Q: What does PBEsol give for Y2W2Se9 (P-1)?
A: The density is 6.544 g/cm³, the mean distance to the nearest neighbour is 2.477 Å, the lattice constant a is 8.434 Å, the lattice constant b is 8.787 Å, the lattice constant c is 9.075 Å and the mean distance from the Se site to its first shell of neighbours is 2.478 Å.

Task: estimate the HSE06+BSE result for ordered Ti0.5Hf0.5O2 (No. 88).
Answer: binding energy of the lowest direct exciton 0.638 eV, energy of the lowest bright exciton 4.612 eV and refractive index at 589 nm with excitons 2.361
As measured, Ti0.5Hf0.5O2 (orthorhombic, Pbcn) has a refractive index of 2.08 (film, at 550 nm, as deposited, XPS Hf:Ti 0.48:0.52).

Q: What does BEEF-vdW give for WIr7 (Fm-3m)?
A: The Poisson's ratio (Hill average) is 0.234, the longitudinal speed of sound in a polycrystal is 5.352 km/s, the transverse speed of sound in a polycrystal is 3.154 km/s and the elastic Debye temperature is 424.2 K.

Q: What does PBEsol give for HfTaNb (No. 156)?
A: The formation energy is 0.1 eV per atom.

Task: estimate the HSE06 result for SrZnCuGe2 (No. 119).
Answer: density of states within about 0.2 eV of the Fermi level 0.179 states/eV per atom, shear modulus (Hill average) 49.67 GPa, Young's modulus (Hill average) 119.8 GPa, elastic constant C11 136.6 GPa, elastic constant C12 24.58 GPa and elastic constant C13 39.59 GPa

Q: What does HSE06 give for CsTlSnF6 (No. 149)?
A: The computed band gap is 6.0 eV.

Task: estimate the PBEsol result for ordered In0.5Al0.5P (No. 160) (+3% biaxial strain in the (11-20) plane) (remark: without LO-TO splitting).
Answer: highest zone-center phonon frequency 412 cm⁻¹

Task: estimate the GFN1-xTB (tight binding) result for Al3P2As (I-4m2).
Answer: shear modulus (Hill average) 34.81 GPa, Young's modulus (Hill average) 89.41 GPa, elastic constant C11 123.9 GPa, elastic constant C12 29.94 GPa, elastic constant C13 53.88 GPa and elastic constant C33 98.95 GPa